Simulation summary

Crystal	Case	Method	Remark	Result
CH$_{3}$C(CH)(O)O on the (10-11) surface of ruthenium	-	rev-vdW-DF2	this method missed its lab check	reaction energy to form it from the gases CH$_{4}$, H$_{2}$O and H$_{2}$ 2.18 eV
otherwise Cl-covered Si(001)-2×1	reaction GaCl3(g) → GaCl2* + Cl* (dissociative adsorption) at the two atoms of one dimer (bare Si and bare Si), 2.36 nm² cell	r2SCAN+rVV10	the saddle may be that of another motion	transition-state interatomic distance of the Ga–Si bond made in the reaction 4.13 Å; transition-state interatomic distance of the Cl–Si bond made in the reaction 2.47 Å; R(Ga-Cl) in the transition-state geometry, bond broken 2.19 Å; lower limit of the transition-state imaginary frequency 25 cm⁻¹